DFT results

[r²SCAN+rVV10] La3Ge3Cl2 [C2/m]: E_f = -1.6 eV/atom